SrCaZnSbP [Cmc21], electrons
functional: r2SCAN + SOC
remark: The undoped crystal's own electrons and holes change the coefficient by 10 μV/K or more up to 10¹⁹ per cm³ at 600 K and up to 10¹⁹ at 900 K, and the second set's often at heavier doping and lower temperature too. Those values, of which some even have their sign reversed, hang on the gap, and on giving electrons and holes the same relaxation time. r2SCAN usually makes a gap too narrow. HSE06 gives these bands a gap of 0.61 eV
peak thermoelectric power factor per relaxation time at 300 K: 6.3 ×10¹⁰ W/(m K² s)
peak thermoelectric power factor per relaxation time at 600 K: 13 ×10¹⁰ W/(m K² s)
peak thermoelectric power factor per relaxation time at 900 K: 19 ×10¹⁰ W/(m K² s)

Ca4Te2SeS [P2/m], electrons
functional: HSE06 + SOC
peak thermoelectric power factor per relaxation time at 300 K: 10 ×10¹⁰ W/(m K² s)
peak thermoelectric power factor per relaxation time at 600 K: 28 ×10¹⁰ W/(m K² s)
peak thermoelectric power factor per relaxation time at 900 K: 50 ×10¹⁰ W/(m K² s)

B2 IrSc [Pm-3m], n-type conduction
functional: r2SCAN + SOC
remark: The undoped crystal's own electrons and holes change the coefficient by 10 μV/K or more up to 10²¹ per cm³ at 300 K, up to 10²¹ at 600 K and up to 10²¹ at 900 K, and the second set's often at heavier doping and lower temperature too. Those values, of which some even have their sign reversed, hang on the overlap, and on giving electrons and holes the same relaxation time. HSE06 gives these bands no gap
peak thermoelectric power factor per relaxation time at 300 K: 2.1 ×10¹⁰ W/(m K² s)
peak thermoelectric power factor per relaxation time at 600 K: 36 ×10¹⁰ W/(m K² s)
peak thermoelectric power factor per relaxation time at 900 K: 65 ×10¹⁰ W/(m K² s)

Sc2Se3 [R-3], electrons
functional: r2SCAN + SOC
remark: The undoped crystal's own electrons and holes change the coefficient by 10 μV/K or more up to 10¹⁸ per cm³ at 900 K, and the second set's often at heavier doping and lower temperature too. Those values hang on the gap, and on giving electrons and holes the same relaxation time. r2SCAN usually makes a gap too narrow. HSE06 gives these bands a gap of 1.68 eV
peak thermoelectric power factor per relaxation time at 300 K: 25 ×10¹⁰ W/(m K² s)
peak thermoelectric power factor per relaxation time at 600 K: 34 ×10¹⁰ W/(m K² s)
peak thermoelectric power factor per relaxation time at 900 K: 38 ×10¹⁰ W/(m K² s)

GeNb2O6 [C2/c], holes
functional: r2SCAN + SOC
peak thermoelectric power factor per relaxation time at 300 K: 10 ×10¹⁰ W/(m K² s)
peak thermoelectric power factor per relaxation time at 600 K: 16 ×10¹⁰ W/(m K² s)
peak thermoelectric power factor per relaxation time at 900 K: 18 ×10¹⁰ W/(m K² s)

ZrCu2Te2Se [C2/m], free holes
functional: r2SCAN + SOC
remark: The undoped crystal's own electrons and holes change the coefficient by 10 μV/K or more up to 10¹⁸ per cm³ at 300 K, up to 10¹⁹ at 600 K and up to 10²⁰ at 900 K, and the second set's often at heavier doping and lower temperature too. Those values hang on the gap, and on giving electrons and holes the same relaxation time. r2SCAN usually makes a gap too narrow. HSE06 gives these bands a gap of 0.60 eV
peak thermoelectric power factor per relaxation time at 300 K: 4.1 ×10¹⁰ W/(m K² s)
peak thermoelectric power factor per relaxation time at 600 K: 10 ×10¹⁰ W/(m K² s)
peak thermoelectric power factor per relaxation time at 900 K: 20 ×10¹⁰ W/(m K² s)

double perovskite TiMgLa2O6, n-type conduction
functional: r2SCAN + SOC
peak thermoelectric power factor per relaxation time at 300 K: 11 ×10¹⁰ W/(m K² s)
peak thermoelectric power factor per relaxation time at 600 K: 18 ×10¹⁰ W/(m K² s)
peak thermoelectric power factor per relaxation time at 900 K: 18 ×10¹⁰ W/(m K² s)

AlInBa2O5 [P63/mmc], free holes
functional: HSE06 + SOC
peak thermoelectric power factor per relaxation time at 300 K: 17 ×10¹⁰ W/(m K² s)
peak thermoelectric power factor per relaxation time at 600 K: 30 ×10¹⁰ W/(m K² s)
peak thermoelectric power factor per relaxation time at 900 K: 35 ×10¹⁰ W/(m K² s)

Hg4Te2SeS [I-42m], free holes
functional: r2SCAN + SOC
remark: The undoped crystal's own electrons and holes change the coefficient by 10 μV/K or more up to 10¹⁹ per cm³ at 300 K, up to 10²⁰ at 600 K and up to 10²⁰ at 900 K, and the second set's often at heavier doping and lower temperature too. Those values, of which some even have their sign reversed, hang on the gap, and on giving electrons and holes the same relaxation time. r2SCAN usually makes a gap too narrow. HSE06 gives these bands no gap
highest power factor normalised by the relaxation time at 300 K with a Seebeck coefficient of magnitude no less than 100 microvolts per K: 4.8 ×10¹⁰ W/(m K² s)
highest power factor normalised by the relaxation time at 600 K with a Seebeck coefficient of magnitude no less than 100 microvolts per K: 16 ×10¹⁰ W/(m K² s)

CdCl2-type CdBr2, n-type conduction
functional: HSE06 + SOC
peak thermoelectric power factor per relaxation time at 300 K: 2.2 ×10¹⁰ W/(m K² s)
peak thermoelectric power factor per relaxation time at 600 K: 5.9 ×10¹⁰ W/(m K² s)
peak thermoelectric power factor per relaxation time at 900 K: 14 ×10¹⁰ W/(m K² s)

RbGeBr3 [Pna21], n-type conduction
functional: r2SCAN + SOC
highest power factor normalised by the relaxation time at 300 K with a Seebeck coefficient of magnitude no less than 100 microvolts per K: 12 ×10¹⁰ W/(m K² s)

CuYSrSe2S [Cmcm], free holes
functional: r2SCAN + SOC
highest power factor normalised by the relaxation time at 300 K with a Seebeck coefficient of magnitude no less than 100 microvolts per K: 6.6 ×10¹⁰ W/(m K² s)